Ga2InP2As in I-4m2, at a pressure of 1.5 GPa by GFN1-xTB (tight binding) (remark: without LO-TO splitting) -> highest-frequency Γ mode without LO–TO splitting 348 cm^-1
CrB-type ScSi in Cmcm, at a pressure of 2.5 GPa by DFT-r2SCAN (remark: without LO-TO splitting) -> highest-frequency Γ mode without LO–TO splitting 408 cm^-1
PbAg2O2 in C2/c, (010) plane strained biaxially by +1.2% by DFT-PBEsol (remark: without LO-TO splitting) -> highest-frequency Γ mode without LO–TO splitting 476 cm^-1
VTi2Ge2Si4 in C222 by MACE-MPA-0 (machine-learned potential) (remark: without LO-TO splitting) -> highest-frequency Γ mode without LO–TO splitting 369 cm^-1
Ga2ZnGeN4 in I-42m by DFT-PBEsol (remark: without LO-TO splitting) -> highest-frequency Γ mode without LO–TO splitting 713 cm^-1
ZrSn2Se6 in C2/m by r2SCAN+D3(BJ) (remark: without LO-TO splitting) -> highest-frequency Γ mode without LO–TO splitting 253 cm^-1
Pd2LaMgLi in I-4m2, uniaxially strained by +1.6% along [100], zero transverse strain by DFT-PBEsol (remark: without LO-TO splitting) -> highest-frequency Γ mode without LO–TO splitting 381 cm^-1
TlMgRbF4 in I4mm, (001) plane strained biaxially by +1.2% by r2SCAN+D4 (remark: without LO-TO splitting) -> highest-frequency Γ mode without LO–TO splitting 459 cm^-1